{"compound": "α-cristobalite SiO2(101) with 4.9 NH2 per nm²", "system": "etch step (*O)3SiF + HCl(g) → (*O)2SiClF + *OH (HCl breaking the Si-O back bond), 1.63 nm² cell", "method": "transition-state theory on HSE06-D3(BJ)//r2SCAN+rVV10", "remark": "r2SCAN+rVV10 missed its lab check on barriers; the surface is metastable, as it has a lower form", "log10 of the forward rate per vacant site (s⁻¹) from the gas at a reactant partial pressure of 1 Torr and 250 °C": -9.4, "log10 of the forward rate per vacant site (s⁻¹) from the gas at a reactant partial pressure of 1 Torr and 600 °C": -4.7}
{"compound": "H-Ge(111) surface with each top Ge atom singly terminated", "system": "etch step (*Ge)SiF3 + HCl(g) → *GeH + SiClF3(g) (HCl breaking the last Si-Ge back bond), supercell cross-section 1.25 nm²", "method": "transition-state theory on rev-vdW-DF2//r2SCAN+rVV10", "remark": "r2SCAN+rVV10 missed its lab check on barriers", "log10 of the forward rate per vacant site (s⁻¹) from the gas at a reactant partial pressure of 1 Torr and 25 °C": -18.1, "log10 of the forward rate per vacant site (s⁻¹) from the gas at a reactant partial pressure of 1 Torr and 250 °C": -9.2, "log10 of the forward rate per vacant site (s⁻¹) from the gas at a reactant partial pressure of 1 Torr and 600 °C": -4.3, "log10(k/s⁻¹) for barrier crossing from the adsorbed state at 25 °C": -11.6, "log10(k/s⁻¹) for barrier crossing from the adsorbed state at 250 °C": -1.8}
{"compound": "Cl-Si(111) surface with each top Si atom singly terminated", "system": "etch step (*Si)3SiCl + H2O(g) → (*Si)2SiCl(OH) + *SiH (H2O breaking the Si-Si back bond), supercell cross-section 1.15 nm²", "method": "transition-state theory on rev-vdW-DF2//r2SCAN+rVV10", "remark": "r2SCAN+rVV10 missed its lab check on barriers", "log10 of the forward rate per vacant site (s⁻¹) from the gas at a reactant partial pressure of 1 Torr and 25 °C": -31.4, "log10 of the forward rate per vacant site (s⁻¹) from the gas at a reactant partial pressure of 1 Torr and 250 °C": -17.0, "log10 of the forward rate per vacant site (s⁻¹) from the gas at a reactant partial pressure of 1 Torr and 600 °C": -9.2, "log10(k/s⁻¹) for barrier crossing from the adsorbed state at 25 °C": -24.9}
{"compound": "β-Si3N4(0001) (F: 6.0 nm⁻², NH: 6.0 nm⁻²)", "system": "etch step H(g) → H (on the site's own Si), with the surface's N-Si parted (the first reaction of H• near the Si-N back bond (to *NH) of (*N)2(*NH)SiF), supercell cross-section 1.50 nm²", "method": "transition-state theory on RPBE//r2SCAN+rVV10", "remark": "r2SCAN+rVV10 missed its lab check on barriers; a lower path may exist; another bond may react more easily; semilocal DFT tends to lower or remove radicals' barriers; the saddle may be that of another motion", "log10 of the forward rate per vacant site (s⁻¹) from the gas at a reactant partial pressure of 1 Torr and 25 °C": -17.3, "log10 of the forward rate per vacant site (s⁻¹) from the gas at a reactant partial pressure of 1 Torr and 250 °C": -8.0, "log10 of the forward rate per vacant site (s⁻¹) from the gas at a reactant partial pressure of 1 Torr and 600 °C": -3.1}